DFT results

tetragonal Sr$_{15}$PdTi$_{16}$O$_{48}$ (space group I4mm, #107) | HSE06 | theoretical band gap with SOC 3.51 eV | density 5.11 g/cc | energy above the convex hull of competing phases 15 meV per atom
triclinic Na$_{7}$SrAl$_{8}$O$_{15}$N (space group P1, #1) | HSE06 | theoretical band gap with SOC 3.71 eV
Ag15Pd2Ir15S32 (space group Pm) | r2SCANh | theoretical band gap with SOC 0.71 eV | density 7.65 g/cc | energy above the convex hull of competing phases 24 meV per atom
tetragonal TlHo$_{3}$(AsO$_{4}$)$_{4}$ (space group P$\bar{4}$m2, #115) | HSE06 (remark: 4f levels left out) | theoretical band gap with SOC 3.89 eV
tetragonal Mg$_{3}$ZnInGa$_{7}$Te$_{16}$ (space group P$\bar{4}$, #81) | HSE06 | theoretical band gap with SOC 1.65 eV
trigonal CuMg$_{30}$GaV$_{16}$O$_{72}$ (space group P3, #143) | HSE06 | theoretical band gap with SOC 1.82 eV
monoclinic Sr$_{8}$ZnIn$_{14}$GeSe$_{16}$S$_{16}$ (space group Pm, #6) | HSEsol | theoretical band gap with SOC 2.49 eV | density 4.70 g/cc | energy above the convex hull of competing phases 26 meV per atom
cubic Sr$_{16}$PdTi$_{15}$O$_{48}$ (space group Fm$\bar{3}$m, #225) | HSE06 | theoretical band gap with SOC 3.39 eV | density 5.26 g/cc | energy above the convex hull of competing phases 0 meV per atom